Simulation summary

[r²SCAN+D4] PBrCl2 (space group Pnma): heat of formation = -0.70 eV per atom
[r²SCAN] CuRhBa₂As₂ (space group Pmmn, orthorhombic): heat of formation = -0.89 eV per atom
[r²SCAN+rVV10] BiTlO₂ (space group I-4, tetragonal): heat of formation = -1.11 eV per atom
[r²SCAN] ZrSbO₃F₃ (space group R3, rhombohedral): heat of formation = -2.78 eV per atom
[r²SCAN] Hg₂Rb (space group P6₃/mmc, hexagonal), spin polarization neglected: heat of formation = -0.25 eV per atom
[r²SCAN] VLaKO₄ (space group P4/nmm, tetragonal): heat of formation = -2.97 eV per atom
[r²SCAN+U] clinopyroxene CoCaGe₂O₆: heat of formation = -2.16 eV per atom
[r²SCAN] Li₆AsSeI (space group P6₃mc, hexagonal): heat of formation = -1.11 eV per atom
[r²SCAN+rVV10] TiCs₂Br₆ (space group Fm-3m, cubic): heat of formation = -1.77 eV per atom; vs expt.: formation enthalpy -1553 kJ/mol
[GGA-PBE] Ni₃Hf₃Sb₄ (space group I-43d, cubic): heat of formation = -0.56 eV per atom
[r²SCAN] ThUN2 (space group I41/amd): heat of formation = -1.58 eV per atom
[r²SCAN] Sr₂GeN₂ (space group P4₂/mbc, tetragonal): heat of formation = -0.82 eV per atom
[r²SCAN+rVV10] Mn₂SeS (space group P-6m2, hexagonal): heat of formation = -1.01 eV per atom
[GGA-PBE] AlCrSbO6 (space group P-31c): heat of formation = -1.83 eV per atom
[r²SCAN] VCo₂N₃ (space group Cmc2₁, orthorhombic): heat of formation = -0.35 eV per atom
[r²SCAN+rVV10] MnNi₂S₃ (space group P6₃/mmc, hexagonal): heat of formation = -0.70 eV per atom
[r²SCAN] CaSrSiO₄ (space group Pnma, orthorhombic): heat of formation = -3.31 eV per atom
[GGA-PBEsol] La13Sm3Mg4Cu4 (space group R3m): heat of formation = -0.05 eV per atom
[r²SCAN+rVV10] Rb2CuInCl6 (space group Fm-3m): heat of formation = -1.67 eV per atom
[r²SCAN+rVV10] BiNaO₂ (space group C2/c, monoclinic): heat of formation = -1.52 eV per atom
[r²SCAN] Cs2Rh3Tl2Pb5 (space group P-62m): heat of formation = -0.18 eV per atom
[r²SCAN+rVV10] ZnOs₂Ti₆ (space group Fmmm, orthorhombic): heat of formation = -0.41 eV per atom
[r²SCAN] Li2MoO4 (space group I-42m): heat of formation = -2.26 eV per atom; vs expt.: Li2MoO4 (R-3): formation enthalpy -363.36 kcal/mol (298 K)
[r²SCAN+rVV10] AuBa₂N (space group Cmcm, orthorhombic): heat of formation = -0.69 eV per atom